Calculated properties

## ordered Ba0.5Sr0.5ZrO3 in P4/mmm, tetragonal, at 3 GPa
rigid-ion Morse (force field) results
mean atomic volume: 14.3 Å3/atom

## C1 Hg3 Sc1 in Pm-3m, cubic
LDA results
N(E) within ~0.2 eV of EF: 0.551 states/eV per atom
GH: 14.36 GPa
Hill-averaged Young's modulus: 40.83 GPa
C11: 111.8 GPa
C12: 73.91 GPa
C44: 11.92 GPa

## LiVF3 in R-3, -3% biaxial strain in the (0001) plane
PBEsol results
computed E_gap: 1.93 eV

## Co3RuSi8 in Pmmm
PBEsol results
mean atomic volume: 13.1 Å3/atom